calcium ruthenium phosphide (CaRuP) in P4/nmm, #129, (100) face, 12.1-Å-thick slab; HSE; D(E) averaged from about 0.2 eV below to about 0.2 eV above EF 0.423 states/eV per atom
Mg-Pd-Ag compound Mg3Pd2Ag3 in P-62m, #189, (10-10) face, 6.3-Å-thick slab; HSE (remark: doubtful); D(E) averaged from about 0.2 eV below to about 0.2 eV above EF 0.348 states/eV per atom
TiNb2Mo3 in Amm2, (110) surface, 7.8 Å film; GGA-PBEsol; D(E) averaged from about 0.2 eV below to about 0.2 eV above EF 1.162 states/eV per atom
Sc-Ru-Zn-Ga compound Sc4RuZnGa2 in R-3m, #166; r²SCAN+SOC; D(E) averaged from about 0.2 eV below to about 0.2 eV above EF 0.441 states/eV per atom